{"compound": "rock-salt SnSe", "space_group": "Fm-3m", "system": "(001) surface, 8.9 Å film", "method": "hybrid DFT (HSE06)", "remark": "doubtful: the step to a band edge, which was taken from another method's bands, may not hold here", "theoretical band-gap energy [eV]": 0.62, "lab value": "bulk SnSe (phase not stated): band gap 0.9 eV (indirect, bulk)"}
{"compound": "Ti2SiGe", "space_group": "C2/m", "method": "DFT-PBEsol", "remark": "doubtful", "average band velocity magnitude at EF [10⁵ m/s]": 3.528}
{"compound": "cubic LiZnSb", "system": "tin incorporated on the antimony sublattice, 1 in 8", "method": "DFT (LDA)", "remark": "doubtful", "net spin magnetization integrated over the cell [Bohr magnetons]": 0.005, "largest atomic spin magnetic moment [Bohr magnetons]": 0.001}
{"compound": "MgZn3O4", "space_group": "Pm", "system": "neutral zinc-site vacancy (site 3 of 3), 32-atom cell, from the pure elements", "method": "DFT-PBE", "formation energy E_f [eV]": 5.56}
{"compound": "HfTiMo2Si4", "space_group": "Pm", "system": "neutral interstitial nitrogen, 32-atom cell, from the pure elements", "method": "SevenNet-0 (machine-learned potential)", "formation energy E_f [eV]": 0.15}
{"compound": "rhombohedral Sb", "space_group": "R-3m", "system": "(0001) surface, 18.4 Å film", "method": "DFT (LDA)", "remark": "doubtful: it includes the strain energy of another functional's geometry", "specific surface energy [J m⁻²]": 0.34}
{"compound": "Te2Se", "space_group": "C2", "method": "DFT (LDA)", "remark": "doubtful: the gap is so narrow that the bands may be crossed or inverted", "theoretical band-gap energy [eV]": 0.06}
{"compound": "MnReGe2", "space_group": "P21", "system": "(001) surface, 9.6 Å film", "method": "DFT-PBEsol", "electron work function [eV]": 4.66}
{"compound": "(0001) RhPd2 surface", "space_group": "P-3m1", "system": "20.2 Å film", "method": "MACE-MPA-0 (machine-learned potential)", "specific surface energy [J m⁻²]": 1.32}
{"compound": "(100) Sr2HfTiO6 surface", "space_group": "I4/m", "system": "5.6 Å film", "method": "DFT-PBE", "remark": "doubtful: it includes the strain energy of another functional's geometry", "specific surface energy [J m⁻²]": 1.02}
{"compound": "Sc2Ge2S5", "space_group": "P-3m1", "system": "two-dimensional (2D) nanosheet, 2 layers", "method": "r2SCAN+rVV10", "mean NN distance [Å]": 2.589, "thickness d from the bottommost to the topmost atom [Å]": 27.28, "average interlayer spacing [Å]": 15.18}
{"compound": "(010) AlGaAs2 surface", "space_group": "Cm", "system": "11.9 Å film", "method": "DFT (LDA)", "mean NN distance [Å]": 2.418, "slab thickness between the outermost nuclei [Å]": 10.36, "min. internuclear distance [Å]": 2.388}
{"compound": "(001) rocksalt TaC surface", "system": "13.4 Å film", "method": "DFT-PBE", "mean NN distance [Å]": 2.184, "slab thickness between the outermost nuclei [Å]": 11.34, "min. internuclear distance [Å]": 2.080}
{"compound": "HfPtGe2", "space_group": "Pmn21", "system": "(100) surface, 7.6 Å film", "method": "DFT (LDA)", "near-Fermi-level density of states (DOS, window half-width ≈ 0.2 eV) [states/eV per atom]": 0.556}
{"compound": "Mg2Hg2STe3", "space_group": "Pmm2", "method": "hybrid DFT (HSE06)", "theoretical band-gap energy [eV]": 1.19}
{"compound": "(110) HfTi2N3 surface", "space_group": "I4/mmm", "system": "6.5 Å film", "method": "DFT-PBE", "electron work function [eV]": 2.57}